DFT results

formula & space group & theory & remark & result & measured \\
\hline
orthorhombic Cd$_2$CuO$_3$ & No. 71 & GGA-PBEsol & - & unit cell dimension a 3.160 Å; b-axis length 3.761 Å; unit-cell parameter c 12.13 Å; ρ$_{calc}$ 7.748 g/cc; mean nearest-neighbour distance 2.033 Å; minimum first-shell coordination distance d$_{min}$ of Cu 1.880 Å & - \\
Ti2RhCu & P4/mmm & WC & - & electronic DOS in a window of about ±0.2 eV centered on the Fermi energy 1.174 states/eV per atom; ⟨v$_F$⟩ 2.062 10⁵ m/s & - \\
trigonal Ba$_2$OSe & No. 156 & PBE+D3(BJ) & - & calculated E$_g$ 1.93 eV & - \\
orthorhombic CdSb & No. 47 & r²SCAN & doubtful: it includes the strain energy of another functional's geometry & enthalpy of formation 0.14 eV/atom & CdSb (Pbca): formation enthalpy = -15.1 kJ/mol, or -0.0783 eV/atom (298 K) \\